When the partial dislocation with Burgers vector a/3⟨1-100⟩ + c/2⟨0001⟩ in zinc oxide in P63mc (b = 1/6⟨2-203⟩, line direction ⟨11-20⟩, stacking fault on (0001), lowest-energy core structure found, dislocation dipole array with core separation 13 Å) is calculated with DFT-r2SCAN (remark: not checked against measurements), the minimum Zn-O bond length at the Zn core is 1.87 Å, the max. Zn-O bond length, Zn core is 2.17 Å and the d_Zn-Zn (Zn core) is 2.85 Å.